r2SCAN+rVV10 run on polar orthorhombic (Pca21) ZrO2 with Ho on 18.8% of the cation sites and compensating vacancies on 4.69% of the O sites, 0 GPa, Zr26Ho6O61 quasirandom supercell, single configuration (remark: the polar phase is strongly distorted; a more distorted form of the stress-free polar phase is lower) finished: mean Ho charge state from Bader partitioning, positive for electron loss = 2.19 e, mean Zr charge state from Bader partitioning, positive for electron loss = 2.68 e, mean O charge state from Bader partitioning, positive for electron loss = -1.36 e